Crystal & Symmetry & Case & lab value & Theory & Remark & Result \\
\hline
cubic gallium arsenide & - & antisite arsenic on the gallium sublattice, net spin 0 μB at charge +2 and 1 μB at charge +1 & - & DD-r²SCAN & - & ε(2+/+) − E$_{v}$ 0.41 eV; E$_{c}$ − ε(2+/+) 0.93 eV \\
OH-substituted 1T-ZrS$_{2}$ single layer, OH on the S sublattice, free-standing & - & - & - & r²SCAN+rVV10 & a shallow level, mostly set by the cell's size; depends on the cell's size; such values missed their lab check & ε(+/0) − E$_{v}$ 1.35 eV; E$_{c}$ − ε(+/0) 0.19 eV; Fermi-level position of the +1/0 charge-state transition, with the vacuum level as zero -5.45 eV \\
silver interstitial in amorphous Na$_{2}$Si$_{2}$O$_{5}$ & - & mean over cells' lowest sites & - & DFT-r2SCAN & not checked against measurements; a learned potential made the glass; inside a band & ε(2+/+) − E$_{v}$ -0.28 eV \\
ZB indium phosphide & - & manganese replacing indium & InP (F-43m): defect level above the valence band = 220 meV, or 0.22 eV (for Mn, acceptor, substitutional on In site, photo-ionization absorption) & DD-RSH-CAM & may be too deep; less sure for a partly filled d or f shell; this method missed its lab check & ε(0/-) − E$_{v}$ 0.25 eV; E$_{c}$ − ε(0/-) 1.21 eV \\
monoclinic hafnium oxide & - & vanadium replacing hafnium, net spin 0 μB at charge +1 and 1 μB at charge 0 & - & DFT-r2SCAN & this method missed its lab check & ε(+/0) − E$_{v}$ 1.33 eV; E$_{c}$ − ε(+/0) 3.26 eV \\
Cl_O point defect in suspended monolayer BiOCl & - & - & - & r²SCAN+rVV10 & the same atoms are lower as another defect; such values missed their lab check & ε(+/0) − E$_{v}$ 2.77 eV; E$_{c}$ − ε(+/0) 0.42 eV; Fermi-level position of the +1/0 charge-state transition, with the vacuum level as zero -4.94 eV; ε(0/-) − E$_{v}$ 3.25 eV; E$_{c}$ − ε(0/-) -0.05 eV; Fermi-level position of the 0/-1 charge-state transition, with the vacuum level as zero -4.46 eV \\
wurtzite cadmium selenide & P6$_{3}$mc, hexagonal & nitrogen replacing selenium & - & DD-RSH-CAM & spin-orbit coupling matters here, and is left out; a lower state may be missing; this method missed its lab check & ε(0/-) − E$_{v}$ 0.86 eV; E$_{c}$ − ε(0/-) 1.24 eV \\
vacancy V_S in free-standing ML 2H-MoS$_{2}$ (4% tensile biaxial strain) & - & - & - & r²SCAN+rVV10 + spin-orbit coupling & such values missed their lab check & ε(+/0) − E$_{v}$ -0.58 eV; E$_{c}$ − ε(+/0) 1.45 eV; Fermi-level position of the +1/0 charge-state transition, with the vacuum level as zero -6.47 eV; ε(0/-) − E$_{v}$ 0.88 eV; E$_{c}$ − ε(0/-) 0.00 eV; Fermi-level position of the 0/-1 charge-state transition, with the vacuum level as zero -5.02 eV \\
HfZrO4 & P21 & P on Zr's site, an ordered alloy & - & DFT-HSE06 & the host's gap may be too narrow; this method missed its lab check & ε(+/-) − E$_{v}$ 3.33 eV; E$_{c}$ − ε(+/-) 2.42 eV \\
In_Ga point defect in suspended monolayer GaSe & - & - & - & r²SCAN+rVV10 + spin-orbit coupling & such values missed their lab check & ε(0/-) − E$_{v}$ 2.91 eV; E$_{c}$ − ε(0/-) -0.34 eV; Fermi-level position of the 0/-1 charge-state transition, with the vacuum level as zero -3.15 eV \\
WO$_{3}$ (tungsten trioxide) & P2$_{1}$/c, monoclinic & indium replacing tungsten & - & DD-RSH-CAM & - & ε(+/0) − E$_{v}$ 1.89 eV; E$_{c}$ − ε(+/0) 2.00 eV; ε(2-/3-) − E$_{v}$ 2.17 eV; E$_{c}$ − ε(2-/3-) 1.72 eV \\
β-silicon nitride & - & native nitrogen interstitial, net spin 1 μB at charge -2 and 0 μB at charge -3, in a metastable form at charge -2 & - & HISS & one charge is never the lowest (negative U); an unsure charge correction; this method missed its lab check & ε(2-/3-) − E$_{v}$ 2.59 eV; E$_{c}$ − ε(2-/3-) 4.04 eV \\
ZrO2 & P42/nmc & Rh on Zr's site & - & r²SCAN with HSE06 band edges & less sure for a partly filled d or f shell; a charge may not be stable; the host's gap may be too narrow & ε(3+/2+) − E$_{v}$ 1.38 eV; E$_{c}$ − ε(3+/2+) 4.33 eV; ε(2+/+) − E$_{v}$ 1.42 eV; E$_{c}$ − ε(2+/+) 4.29 eV \\
iron interstitial in amorphous SiO$_{2}$ & - & mean over cells' lowest sites & - & DD-PBE0 on r²SCAN geometries & not checked against measurements; a learned potential made the glass & ε(3+/2+) − E$_{v}$ 0.96 eV; ε(2+/+) − E$_{v}$ 5.84 eV; ε(+/0) − E$_{v}$ 6.25 eV; ε(0/-) − E$_{v}$ 8.82 eV \\
B4 zinc oxide & - & oxygen-site vacancy next to copper replacing zinc, in its lowest form at each charge & - & HSEsol & not checked against measurements & ε(2+/+) − E$_{v}$ 1.51 eV; ∂(ε(+2/+1) − E$_{VBM}$)/∂P -14 meV/GPa; linear pressure coefficient of E$_{CBM}$ − ε(+2/+1) 29 meV/GPa \\
rutile titanium dioxide & P4$_{2}$/mnm, tetragonal & iridium replacing titanium & - & r²SCAN with HSE06 band edges & spin-orbit coupling matters here, and is left out; less sure for a partly filled d or f shell; the host's gap is unsure & ε(0/-) − E$_{v}$ 1.83 eV; E$_{c}$ − ε(0/-) 1.55 eV \\